Computed values

formula & case & functional & remark & oxygen-17 quadrupolar coupling C_Q [MHz] \\
\hline
reduced-density amorphous InGaZnO4 (ρ = 5.53 g cm⁻³) & O atom (bonded to 1 In, 1 Ga and 2 Zn; 3.17 Å from the defect) at an O vacancy (charge +2; the missing O was bonded to 2 In, 1 Ga and 1 Zn; nearest metals Zn at 2.2 Å, In at 2.5 Å, In at 2.6 Å, Ga at 3.0 Å and Ga at 3.3 Å) & HSE06 on r2SCAN geometries & such values missed their lab check; a learned potential made the glass; includes a lasting rearrangement of the glass; the sign means little, as η is near 1 & 0.96 \\